Compound & System & Theory & Remark & Trap energy E$_T$ − E$_V$ for the +1/0 transition, with respect to the GaAs valence band [eV] \\
\hline
Ga dangling bond (backed by two As and one O) with Mg in place of the Ga near the interface of Al2O3 on Ga-terminated GaAs(001) & 0.7 Å inside GaAs from interface 1, the cation-terminated top GaAs (001) surface capped by Al$_2$O$_3$ & HISS & one site in one model; one charge is only metastable; the defect moves or rebonds away from this site; the same calculation in HSE06 missed its lab check & -0.09 \\